CCSD(T)//ωB97X-D3(BJ) run on gaseous Nb(NtBu)H, name: (tert-butylimido)hydridoniobium (remark: not checked against measurements; a ground state's spin is unsure) finished: EA_adiab = 0.81 eV, vertical detachment energy of the anion = 1.11 eV
rev-vdW-DF2 run on AlFI2 surface species on an Al3Ta(110) slab with aluminum termination finished: shortest Al–Ta bond length between adsorbate and surface = 2.69 Å, shortest Al_ads–Al_surf distance = 2.77 Å, shortest F–Al bond length between adsorbate and surface = 1.90 Å, shortest I–Al bond length between adsorbate and surface = 2.91 Å, Al-F bond length of the adsorbed species = 1.85 Å, r_max(Al–I), adsorbate-internal bonds = 2.67 Å
r²SCAN+rVV10 run on SiH3(NiPr2) adsorbed on Ge(100)-(2×1), with one H on each dimer atom, coverage 0.78 per nm², intact finished: shortest nonbonded Si···H distance between adsorbate Si and surface H = 2.75 Å
r²SCAN+rVV10 run on Cl/Si(001)-(2×1), reaction Si2H6(g) + Cl* → SiH3* + SiH3Cl(g) (exchange with a surface group; the two bonds swap partners) at a surface Si atom, 2.36 nm² cell (remark: not checked against measurements) finished: energy of adsorption before reaction, with negative values for bound states = -0.21 eV, E(separated products) − E(separated reactants) = -0.30 eV, reaction energy from separated reactants to adsorbed products, before desorption = -0.18 eV
r²SCAN+rVV10 run on HfO2:Ca (Pca2₁, 3.12% cation-site substitution, 1.56% of O sites vacant for charge balance), clamped to the polar phase's (001) plane at -3% biaxial strain, in its own lowest orientation, one quasi-random Hf31CaO63 cell finished: average AIM (Bader) charge of Ca = 1.57 e, average AIM (Bader) charge of Hf = 2.72 e, average AIM (Bader) charge of O = -1.36 e
r²SCAN+rVV10 run on bare WC(0001), ending in W, reaction HfCl4 → HfCl3* + Cl*, 0.88 nm² cell (remark: not checked against measurements) finished: reaction energy from the separated reactants to the adsorbed products = -2.86 eV
a collision-limit estimate on PBE0-D3(BJ) run on gas-phase reaction La(OtBu)3 → La(OtBu)2 + OtBu (remark: not checked against measurements) finished: log10 of an upper bound on the high-pressure rate constant in s⁻¹ at 200 °C = -28.4, log10 of an upper bound on the high-pressure rate constant in s⁻¹ at 300 °C = -19.9, log10 of an upper bound on the high-pressure rate constant in s⁻¹ at 400 °C = -14.0
rev-vdW-DF2//r²SCAN+rVV10 run on pristine TiN(100), reaction TiCl4 → TiCl3* + Cl* at a full inhibitor layer of acetylacetone (enol) (bound by Hacac → C5H7O2* + ½ H2; 3.4 per nm²), less one molecule per cell,, 1.78 nm² cell (remark: not checked against measurements; from a constrained structure, not a true saddle; the top may be a constrained point on the way into the layer) finished: ETS relative to the separated reactants = -0.49 eV, TS energy on the inhibited surface relative to that on the uninhibited surface, each at its best site = 2.12 eV
DD-r²SCAN run on β-N4Si3, point defect v_N, on the N site with 3 Si neighbours at a mean 1.73 Å, net spin 0 μB at charge +3 and 1 μB at charge +2 (remark: one charge is never the lowest (negative U); such values missed their lab check) finished: FWHM at 0 K of the luminescence from electron capture by a centre of charge +3 = 0.66 eV
r2SCAN meta-GGA run on amorphous InGaZnO4 of low density (5.24 g/cm³), Zn atom (bonded to 5 O; 2.73 Å from the defect) at interstitial H (charge -1; as H on metal; nearest metals Ga at 1.5 Å, Zn at 2.7 Å, Ga at 2.8 Å, Ga at 3.0 Å and In at 3.0 Å) (remark: not checked against measurements; a learned potential made the glass; usually not the lowest form at this charge; without the cell's charged background, about 0.2 eV higher per unit of positive charge; with the core hole its sign may differ) finished: Zn 1s XPS binding energy shift (initial-state approximation) referenced to the mean of all Zn sites in the defect-free film = -0.57 eV, Zn 1s BE shift (initial state only, same atom, defective minus pristine) = -0.12 eV
PBEsol on r²SCAN+rVV10 geometries run on anatase TiO2 with 1 N for O and 1 F for O in 8 formula units, lowest arrangement found, stress-free, space group Cmm2, the ideal anatase cell's axes a ≤ b (remark: not checked against measurements) finished: site-averaged aa component of the N Born effective charge tensor = -0.97 e, average Z*bb(N) = -6.29 e, ⟨Z*cc⟩ of N = -3.65 e, site-averaged aa component of the F Born effective charge tensor = -0.75 e, average Z*bb(F) = -3.17 e, ⟨Z*cc⟩ of F = -1.42 e
r²SCAN-D4//ωB97X-D3(BJ) run on gas-phase dissociative electron attachment e⁻ + ZnMe(hmds) → ZnMe⁻ + hmds, hmds: bis(trimethylsilyl)amido (remark: not checked against measurements) finished: thermodynamic threshold (T = 0 K) = 3.14 eV
scalar-relativistic MP2 run on pair of neutral Br and Hf atoms in vacuum, lowest electronic state found, head-on collision, by centre-of-mass energy (remark: not checked against measurements) finished: closest-approach distance at 300 eV = 0.913 Å, closest-approach distance at 1000 eV = 0.675 Å
HSE06 hybrid DFT run on interstitial H near the interface of HfO2/SiO2 on Si(110), 1.7 Å into the amorphous SiO2 from interface 4, the lower (110) face of Si against SiO2, bonded to 1 O at charge +1, bonded to 2 Hf at charge -1 (remark: one site in one model) finished: net spin polarization N↑ − N↓ in charge state +1 = 0.00 Bohr magnetons, shortest bond length of the H atom, to O, charge state +1 = 0.984 Å, IAO charge of the H atom, charge state +1 = 0.43 e
PBE0-D3(BJ)//ωB97X-D3(BJ) run on reaction GeH3(OH)(g) + e⁻ → GeH3(g) + OH⁻(g) (remark: not checked against measurements) finished: thermodynamic threshold (T = 0 K) = 2.51 eV
ωB97M-V//ωB97X-D3(BJ) run on reaction Mn(CO)4⁺(g) → Mn(CO)3⁺(g) + CO(g) (remark: not checked against measurements; far from the other functionals; a ground state's spin is unsure) finished: E_diss at 0 K = 0.81 eV